Calculated properties

Compound & Symmetry & Case & Theory & Result \\
\hline
Au2AgSi & R-3m, No. 166 & - & HSE06 hybrid DFT & volume 16.9 Å³ per atom \\
Cs4GaI5 & I4 & - & r2SCAN meta-GGA & theoretical band gap 3.75 eV \\
RbCuTe & P63/mmc, No. 194 & - & r2SCAN meta-GGA & lowest optical phonon at the zone centre (negative if imaginary) 51.64 cm⁻¹; mean lattice thermal conductivity at 300 K 2.634 W/(m K); lattice thermal conductivity across the c axis at 300 K 3.262 W/(m K); lattice thermal conductivity along the c axis at 300 K 1.377 W/(m K); mean lattice thermal conductivity at 300 K with a single isotope of each element 2.666 W/(m K) \\
LaNiRuGe2 & I-4m2 & - & HSE06 hybrid DFT & theoretical band gap 0.00 eV \\
Nb2VZn & P4/mmm, No. 123 & - & MACE-MPA-0 (machine-learned potential) & shear modulus (Hill average) 35.30 GPa; Young's modulus (Hill average) 97.83 GPa; elastic constant C11 176.3 GPa; elastic constant C12 132.7 GPa; elastic constant C13 118.7 GPa; elastic constant C33 192.4 GPa \\
NbW2C & Cmcm & - & DFT (PBEsol) & lowest optical phonon at the zone centre (negative if imaginary) 89.62 cm⁻¹ \\
ordered Hf0.2Zr0.8S0.6Se1.4 & P3m1, No. 156 & - & optB88-vdW & theoretical smallest direct gap 0.908 eV \\
Zr2VGaN & Cmc21, No. 36 & - & DFT (PBEsol) & longitudinal speed of sound in a polycrystal 6.365 km/s; transverse speed of sound in a polycrystal 3.647 km/s; elastic Debye temperature 489.5 K \\
cesium trichlorostannate & Pnma, No. 62 & - & r2SCAN+D3(BJ) & mean electronic relative permittivity 3.396; long-wavelength refractive index (mean over directions) 1.843 \\
rutile-type zirconium oxide & - & 8 GPa & r2SCAN meta-GGA & change in volume -3.472 % \\
Al2B3N5 & R3m, No. 160 & - & HSE06 hybrid DFT & theoretical band gap 4.06 eV \\
Ba3AlO & Pm-3m, No. 221 & - & SevenNet-0 (machine-learned potential) & lowest optical phonon at the zone centre (negative if imaginary) 43.53 cm⁻¹ \\
Ta3Mo2Co & P4/mmm & - & HSE12 & theoretical band gap 0.00 eV \\
In2SbTe & P4/mmm, No. 123 & - & WC & lowest optical phonon at the zone centre (negative if imaginary) 25.26 cm⁻¹ \\
Ag2Cu3Zn & P4/mmm, No. 123 & - & DFT-LDA & density of states within about 0.2 eV of the Fermi level 0.286 states/eV per atom \\
Sr2NbO4 & I4/mmm, No. 139 & +2% [110] uniaxial strain, lateral dimensions fixed & MACE-MPA-0 (machine-learned potential) & lowest optical phonon at the zone centre (negative if imaginary) 36.24 cm⁻¹ \\